With transition-state theory on rev-vdW-DF2//r²SCAN+rVV10, we obtain for the reaction Ru(tmm)(CO)3 → Ru(tmm)(CO)2* + CO (Ru(tmm)(CO)3 = tricarbonyl(trimethylenemethane)ruthenium) at a full inhibitor layer of butylphosphonic acid (bound by BuPO3H2 + OH* → PC4H10O3* + H2O; 3.4 per nm²) on amorphous SiO2 film surface with an areal OH density of 4.1/nm² (surface cell area 1.45 nm², p = 10 Pa) (remark: not checked against measurements; from a constrained structure, not a true saddle; one patch of a glass that a learned potential made; the slab has a lower form; with estimated vibrations) a log10 of the rate constant of the reaction from the adsorbed state in s⁻¹ (250 °C) of -25.2.